DFT results

Task: estimate the rev-vdW-DF2 result for adsorbed Ru(CH2C(CH)CH2) on Ru(0001) (remark: this method missed its lab check).
Answer: E_form (ref. Ru(s), CH4(g), H2(g)) 3.97 eV

Q: What does rev-vdW-DF2 give for CH3C(O)2CHC(CH)O adsorbed on Mo(110) (remark: this method missed its lab check)?
A: The ΔEf (vs. CH4(g), H2O(g), H2(g)) is 2.36 eV.